First-principles data

Calculations on the (10-10) surface of Ag5Se (P-62m) (17.5 Å film) with hybrid DFT (HSE06) yield a density of states N(E) averaged over approximately E_F ± 0.2 eV of 0.213 states/eV per atom.
Calculations on Sc2CoSi2(100) (P4/mbm) (6.1 Å thick film) with r²SCAN+rVV10 yield a density of states N(E) averaged over approximately E_F ± 0.2 eV of 0.929 states/eV per atom.
With DFT (r2SCAN), we obtain for CrIr(100) (Cmmm) (8.6 Å thick film) (remark: doubtful) a density of states N(E) averaged over approximately E_F ± 0.2 eV of 0.806 states/eV per atom, an electron spin polarization in an energy window around E_F of 7.55 % and a largest local spin magnetic moment μ_spin of 3.423 μB.
With HISS, we obtain for CaPtGa (P-6m2) a density of states N(E) averaged over approximately E_F ± 0.2 eV of 0.465 states/eV per atom and a mean magnitude of the group velocity on the Fermi surface of 8.048 10⁵ m/s.
With vdW-DF2, we obtain for MnNi5(100) (Cmmm) (5.2 Å thick film) a density of states N(E) averaged over approximately E_F ± 0.2 eV of 1.724 states/eV per atom, an electron spin polarization in an energy window around E_F of -36.42 % and a largest local spin magnetic moment μ_spin of 3.648 μB.
With hybrid DFT (HSE06), we obtain for Sr3Au2In7(100) (C2/m) (10.0 Å thick film) a density of states N(E) averaged over approximately E_F ± 0.2 eV of 0.430 states/eV per atom.
Calculations on V5W4Cr (P4/mmm) with DFT (r2SCAN) yield a density of states N(E) averaged over approximately E_F ± 0.2 eV of 0.856 states/eV per atom.
With HISS, we obtain for Y3InS (Cmcm) a density of states N(E) averaged over approximately E_F ± 0.2 eV of 0.629 states/eV per atom.
With DFT (PBEsol), we obtain for Nb2W2Mo3(001) (C2/m) (14.1 Å thick film) a density of states N(E) averaged over approximately E_F ± 0.2 eV of 0.710 states/eV per atom.
With DFT (PBEsol), we obtain for Zr3MnAl3Si2(10-10) (P-62m) (22.7 Å thick film) a density of states N(E) averaged over approximately E_F ± 0.2 eV of 0.522 states/eV per atom.
With r²SCAN+D3(BJ), we obtain for Ti4Nb2CN5(100) (C2/m) (9.1 Å thick film) a density of states N(E) averaged over approximately E_F ± 0.2 eV of 0.444 states/eV per atom.
Calculations on the (11-20) surface of SrMg2Zn2In2 (R-3m) (6.9 Å film) with DFT (PBEsol) (remark: doubtful) yield a density of states N(E) averaged over approximately E_F ± 0.2 eV of 0.419 states/eV per atom.
With DFT (r2SCAN), we obtain for Hf2AlB6(10-10) (P6/mmm) (4.6 Å thick film) a density of states N(E) averaged over approximately E_F ± 0.2 eV of 0.395 states/eV per atom.
Calculations on PdAuNiSn2 (P3m1) with vdW-DF3-opt1 yield a density of states N(E) averaged over approximately E_F ± 0.2 eV of 0.416 states/eV per atom.
Calculations on Ca3RhSn3(001) (C2/m) (14.2 Å thick film) with rVV10 yield a density of states N(E) averaged over approximately E_F ± 0.2 eV of 0.567 states/eV per atom.
Calculations on the (100) surface of Ta5Co (C2/m) (14.4 Å film) with DFT (r2SCAN) (remark: doubtful: the cells may be in different spin or electronic states, so their differences needn't come from the stated change) yield a density of states N(E) averaged over approximately E_F ± 0.2 eV of 0.963 states/eV per atom.
Calculations on NiCu2Sn4(010) (C2/m) (10.3 Å thick film) with DFT (PBEsol) yield a density of states N(E) averaged over approximately E_F ± 0.2 eV of 0.413 states/eV per atom.
With hybrid DFT (HSE06), we obtain for the (010) surface of NiTi (Pnma) (6.1 Å film) a density of states N(E) averaged over approximately E_F ± 0.2 eV of 0.826 states/eV per atom.
Calculations on NiZn13(100) (C2/m) (10.4 Å thick film) with HISS yield a density of states N(E) averaged over approximately E_F ± 0.2 eV of 0.217 states/eV per atom.
Calculations on BaCuSn2 (Cmcm) with DFT (LDA) yield a density of states N(E) averaged over approximately E_F ± 0.2 eV of 0.450 states/eV per atom.
With HISS+SOC, we obtain for CaYPt2(110) (P4/mmm) (9.8 Å thick film) a density of states N(E) averaged over approximately E_F ± 0.2 eV of 0.396 states/eV per atom.
Calculations on Mg8Bi(110) (I4/mmm) (13.7 Å thick film) with HSEsol+SOC yield a density of states N(E) averaged over approximately E_F ± 0.2 eV of 0.441 states/eV per atom.
With DFT (PBEsol), we obtain for HoCoGe2 (Cmcm) a density of states N(E) averaged over approximately E_F ± 0.2 eV of 1.480 states/eV per atom, an electron spin polarization in an energy window around E_F of -65.95 % and a largest local spin magnetic moment μ_spin of 3.623 μB.
Calculations on Mg4In5Ga(001) (P-1) (13.5 Å thick film) with DFT (r2SCAN) (remark: doubtful) yield a density of states N(E) averaged over approximately E_F ± 0.2 eV of 0.356 states/eV per atom.
Calculations on Ca2Pd2Ga(100) (C2/c) (14.3 Å thick film) with DFT (r2SCAN) yield a density of states N(E) averaged over approximately E_F ± 0.2 eV of 0.457 states/eV per atom.
With r²SCAN+D3(BJ)+SOC, we obtain for Zr4NbN4(100) (I4/m) (3.5 Å thick film) a density of states N(E) averaged over approximately E_F ± 0.2 eV of 0.750 states/eV per atom.
Calculations on the (100) surface of Sr2PtZn (P21/m) (17.3 Å film) with DFT (PBEsol) yield a density of states N(E) averaged over approximately E_F ± 0.2 eV of 0.516 states/eV per atom.
With r²SCAN-L, we obtain for the (010) surface of Ba2In (Pnma) (11.7 Å film) a density of states N(E) averaged over approximately E_F ± 0.2 eV of 0.984 states/eV per atom.
Calculations on a 2D slab of SiTe (R-3m) (1 monolayer) with r²SCAN+rVV10 yield a density of states N(E) averaged over approximately E_F ± 0.2 eV of 0.102 states/eV per atom.
With DFT (PBEsol), we obtain for Sc2InSe(11-20) (R-3m) (5.4 Å thick film) a density of states N(E) averaged over approximately E_F ± 0.2 eV of 0.856 states/eV per atom.
Calculations on Ba5Ga(110) (P4/mmm) (5.8 Å thick film) with rVV10 yield a density of states N(E) averaged over approximately E_F ± 0.2 eV of 1.608 states/eV per atom.
With WC, we obtain for TaMo6 (R-3) a density of states N(E) averaged over approximately E_F ± 0.2 eV of 0.526 states/eV per atom.